Crystal & Space group & System & Functional & Remark & Result \\
\hline
an isolated pair of neutral Na and Ir atoms & - & lowest electronic state found & scalar-relativistic r2SCAN & - & energy of the next electron configuration found above the lowest (1.8 Å apart) 0.82 eV; energy of the next electron configuration found above the lowest (2 Å apart) 0.44 eV; energy of the next electron configuration found above the lowest (2.2 Å apart) 0.23 eV \\
InAs & F-43m & Cd on In's site at the intrinsic stacking fault on (111), charge -1 & PBEsol on rescaled r2SCAN geometries (VASP) & not checked against measurements; uncertain by about 0.005 eV from the potential step across the fault & segregation energy (on the site nearest the fault plane, negative if bound, from the side of the polar fault on which the guest's energy is lower) 0.025 eV; segregation energy (on the lowest site near the fault, negative if bound, from the side of the polar fault on which the guest's energy is lower) 0.006 eV \\
the reaction Al(N(CH3)2)Cl2* → Al(N(CH3)2)Cl* + Cl* on Al/Co-terminated CoAl(110) & - & - & rev-vdW-DF2 & this method puts whole depositions too far uphill & reaction energy (each species adsorbed separately) -0.26 eV \\
reaction CH3C(CH2)CH2* → tmm* + H* on Al-terminated θ-CuAl2(001) & - & tmm: trimethylenemethane & rev-vdW-DF2 & not checked against measurements & reaction energy (each species adsorbed separately) -0.20 eV \\
Zr$_2$Al$_2$O$_7$ in non-crystalline form & - & reaction Al-O + NH3 → Al-NH2 + H-O of one molecule with one Al-O bond, for cleavage of an individual 1.85 Å Al–O bond chosen for a low-lying transition state, target Al bearing 5 O, departing O shared by 1 Al and 3 Zr at 91°, 101° and 110° to that bond & r2SCAN+rVV10 & barely checked against measurements; a learned potential made the glass; other bonds change too; probably about 0.2 eV too low, to judge by coupled cluster on molecules; the search is unsure in glasses with a metal; the attacked bond doesn't fully break & transition-state energy (relative to the free gas and the empty glass) 1.04 eV; activation barrier (from the molecule's lowest state beside the bond) 1.36 eV \\
zinc-blende AlAs & F-43m & Ti on Al's site, charge +1, no free-carrier scattering, 1e20 defects/cm³ & r2SCAN + T-matrix and Boltzmann transport & this method missed its lab check on dopants that give free carriers; the defect's scattering is probably a little low & lattice thermal conductivity at 200 K 62.0 W/(m K); lattice thermal conductivity at 400 K 35.8 W/(m K); lattice thermal conductivity at 600 K 25.5 W/(m K) \\
clean Si0.5Ge0.5(001)-2×1 & - & gain peak (mostly the Si-H stretch of SiH bonded to Ge and two Si) in the infrared difference spectrum (after less before, reacting groups only, field normal to the surface, 20 cm-1 line width) of the step AsH3(g) → AsH2* + H* (at the two atoms of one dimer (bare Si and bare Si)), supercell cross-section 2.5 nm² & r2SCAN+rVV10 & not checked against measurements; this method's intensities are noisy on Si and Ge, and weak ones by twofold or more; the product may have lower forms & infrared intensity gained (per cell, as that of one line of the same height) 15 km/mol \\
bare Ru(0001) & - & reaction Ru(chd)(CO)3 → Ru(chd)(CO)2* + CO* (Ru(chd)(CO)3 = tricarbonyl(1,3-cyclohexadiene)ruthenium) at a full inhibitor layer of aniline (bound by aniline → C6H6N* + ½ H2; 1.9 per nm²), 1.57 nm² cell, gas at 10 Pa & transition-state theory on optB88-vdW//r2SCAN+rVV10 & not checked against measurements; from a constrained structure, not a true saddle; with estimated vibrations & log10 of the reverse rate constant in s⁻¹ (250 °C) 7.8; log10 of the reaction probability per collision (250 °C) 0.0 \\
conversion of adsorbed CH$_3$NCH$_2$ and adsorbed oxygen into adsorbed CH$_3$NCH and adsorbed OH on W(110) & - & - & optB88-vdW//rev-vdW-DF2 & not checked against measurements & reaction energy (each species adsorbed separately) 0.63 eV \\
nitrided SiO$_2$/Si(110) & - & Si atom (bonded to 4 O at 1.59 to 1.62 Å; 6.0 Å into the amorphous SiO2 from the interface) in a stack & HSE06 ΔSCF & atoms' shifts narrowly missed their lab check; one small model of the interface; the frozen core made Si's shifts 12% too large in test molecules; includes this model's interface dipole & core-level Si 2p binding-energy shift (relative to the mean line inside the Si) 3.83 eV \\
MoP & P$\bar{6}$m2 & interstitial hydrogen (H$_{\mathrm{i}}$), 1 bar H$_2$ atmosphere, in the absence of compound formation & r2SCAN+rVV10 on rescaled r2SCAN geometries & not checked against measurements & log10 of the solubility in H atoms per host atom (100 °C) -10.4; log10 of the solubility in H atoms per host atom (400 °C) -7.4; log10 of the solubility in H atoms per host atom (800 °C) -6.1 \\
cyclo-CH$_2$CHCHCHCHCH_ads at the Rh(211) surface & - & - & optB88-vdW//rev-vdW-DF2 & the same calculation in rev-vdW-DF2 missed its lab check & formation energy (against CH4(g) and H2(g)) 3.90 eV \\
dissociation of adsorbed Cp into cyclo[CCHCHCHCH]* and H* on the Al/Rh-terminated RhAl(110) surface & - & - & r2SCAN+rVV10//rev-vdW-DF2 & not checked against measurements & reaction energy (each species adsorbed separately) 0.47 eV \\
amorphous HfO2 with 6.7 OH per nm² & - & Si atom (bonded to O and 3 C) of intact adsorbed SiMe3(OMe), coverage 0.84 per nm² & PBEsol ΔSCF on r2SCAN+rVV10 geometries & its lab check passed, but had no case like this; one small patch, and a learned potential made the glass & core-level Si 2p3/2 binding energy (from the vacuum level of the adsorbate-free surface, calibrated to one measured line) 105.80 eV \\
an O dangling bond (backed by three Hf) near the interface of amorphous HfO2 on monolayer MoS2 & - & 1.5 Å into the amorphous HfO2 from interface 2 & TASK & one site in one model; a metastable level in HSE06; the same calculation in HSE06 missed its lab check & transition level above valence band of monolayer MoS2 (0/-1) 0.12 eV \\
surface reaction C$_2$H$_5$_ads → CH$_3$CH_ads + H_ads on single-crystal Mo(321) & - & - & optB88-vdW//rev-vdW-DF2 & not checked against measurements & reaction energy (each species adsorbed separately) 0.00 eV \\
aqueous cleavage of the Ge-O bond of GeH2(GeH3)-OH (a cluster model of germanium) by F⁻ & - & 3 additional explicit H₂O, etchant at 1 mol L⁻¹, associative reaction path & r2SCAN-D4/SMD//B3LYP-D4 & this method missed its lab check; no saddle was found, so a constrained structure stands in for it & Gibbs energy of the first transition state relative to the separated reactants (Ge-F forms, 25 °C) 64.8 kJ/mol; Gibbs energy of the second transition state relative to the separated reactants (Ge-O breaks, 25 °C) 75.1 kJ/mol \\
amorphous Al$_2$O$_3$ with 7.2×10¹⁴ OH/cm² & - & reaction Mo(CO)6 → Mo(CO)5* + CO at a full inhibitor layer of hexafluoroacetylacetone (enol) (bound by Hhfac + OH* → C5HO2F6* + H2O; 2.7 per nm²), less one molecule per cell,, 10 Pa gas pressure, 1.11 nm² cell & transition-state theory on ωB97M-V//r2SCAN+rVV10 & not checked against measurements; an unconfirmed saddle; one patch of a glass that a learned potential made; the slab has a lower form; with estimated vibrations & log10 of the net rate per site in s⁻¹, ignoring competing reactions (150 °C) -16.7; log10 of the net rate per site in s⁻¹, ignoring competing reactions (250 °C) -13.6; log10 of the net rate per site in s⁻¹, ignoring competing reactions (350 °C) -11.4 \\
clean Cu(111) surface & - & reaction Ru(EtCp)2 → Ru(EtCp)* + EtCp* (Ru(EtCp)2 = bis(ethylcyclopentadienyl)ruthenium) at a full inhibitor layer of benzotriazole (bound by benzotriazole → C6H4N3* + ½ H2; 4.7 per nm²), 10 Pa gas pressure, 1.48 nm² cell & transition-state theory on optB88-vdW//r2SCAN+rVV10 & not checked against measurements; a surface atom is drawn up, over an unknown barrier; from a constrained structure, not a true saddle; the final products' energy is unknown; with estimated vibrations & log10 of the net rate per site in s⁻¹, ignoring competing reactions (150 °C) -39.3; log10 of the net rate per site in s⁻¹, ignoring competing reactions (250 °C) -31.9; log10 of the net rate per site in s⁻¹, ignoring competing reactions (350 °C) -26.8 \\
the gas-phase reaction Ni(C2H4)(CO)3 → Ni(C2H4)(CO)2 + CO & - & - & ωB97M-V//PBE0-D3(BJ) & this method missed its lab check; unsure, as CCSD(T) disagrees & bond dissociation enthalpy at 298 K 53.5 kJ/mol; Gibbs energy of reaction at 298 K and 1 bar 13 kJ/mol; Gibbs energy of reaction at 500 K and 1 bar -17 kJ/mol; Gibbs energy of reaction at 700 K and 1 bar -46 kJ/mol \\
Hf interstitial in a-Ta$_2$N & - & seeded in the largest open-volume sites and relaxed, site-averaged & PBEsol on r2SCAN geometries & not checked against measurements; a learned potential made the glass; the glass settled further at some sites & solution energy (against bulk Hf) -0.75 eV \\
reactant complex of the gas-phase oxidative addition MoCp(CO)(NO) + HCl → MoHCpCl(CO)(NO) & - & singlet spin state & ωB97X-D3(BJ) & - & total Hirshfeld charge on the first reactant's atoms -0.20 e \\
hydroxylated monoclinic ZrO2(-111), with 4.5 bridging OH per nm², carrying the product of Mo(CO)6 → Mo(CO)5* + CO & - & reaction Mo(CO)5* + H2 → Mo(CO)4(H2)* + CO, simulation cell cross-section 1.33 nm² & r2SCAN+rVV10 & not checked against measurements; the ligand could probably leave far faster unaided & activation barrier (from the adsorbed state) 1.18 eV; transition-state energy (relative to the separated reactants) 0.97 eV \\
gaseous WH3⁺ & - & quintet, rearranged, cation of: tungsten trihydride & ωB97X-D3(BJ) & a ground state's spin is unsure & harmonic wavenumber (mode 1 of 6 in ascending order) 361 cm-1; harmonic wavenumber (mode 2 of 6 in ascending order) 362 cm-1; harmonic wavenumber (mode 3 of 6 in ascending order) 1041 cm-1; harmonic wavenumber (mode 4 of 6 in ascending order) 1508 cm-1; harmonic wavenumber (mode 5 of 6 in ascending order) 2088 cm-1; harmonic wavenumber (mode 6 of 6 in ascending order) 3528 cm-1 \\